Within r²SCAN, NdCoSi$_3$ (I4mm) is found to have a percent a-axis strain at 1% volumetric strain of 0.35 and a percent change in lattice parameter c per 1% change in volume of 0.29.
Within r²SCAN, SrCaZnP2 (Cmc21) (remark: signs depend on the cell's orientation) is found to have an ionic Pockels tensor component r$_{33}$^ion of 1.19 pm/V, an ionic Pockels tensor component r$_{23}$^ion of -0.53 pm/V, an ionic Pockels tensor component r$_{13}$^ion of -0.42 pm/V, an ionic Pockels tensor component r$_{42}$^ion of -0.03 pm/V and an ionic Pockels tensor component r$_{51}$^ion of 0.03 pm/V.
Electrons in Sn2TeS6 (P-31m) was studied in r²SCAN + SOC (remark: The undoped crystal's own electrons and holes change the coefficient by 10 μV/K or more up to 10¹⁸ per cm³ at 900 K, and the second set's often at heavier doping and lower temperature too. Those values hang on the gap, and on giving electrons and holes the same relaxation time. r2SCAN usually makes a gap too narrow. HSE06 gives these bands a gap of 1.36 eV), where its maximum PF/τ at 300 K equals 19 ×10¹⁰ W/(m K² s), its maximum PF/τ at 600 K equals 51 ×10¹⁰ W/(m K² s) and its maximum PF/τ at 900 K equals 76 ×10¹⁰ W/(m K² s).
Within r²SCAN + SOC, holes in MgSb2Se4 (C2/m) (remark: The undoped crystal's own electrons and holes change the coefficient by 10 μV/K or more up to 10¹⁸ per cm³ at 900 K, and the second set's often at heavier doping and lower temperature too. Those values hang on the gap, and on giving electrons and holes the same relaxation time. r2SCAN usually makes a gap too narrow. HSE06 gives these bands a gap of 1.21 eV) is found to have a (S²σ/τ)_max at T = 300 K subject to abs(S) ≥ 100 μV/K of 5.0 ×10¹⁰ W/(m K² s) and a (S²σ/τ)_max at T = 600 K subject to abs(S) ≥ 100 μV/K of 16 ×10¹⁰ W/(m K² s).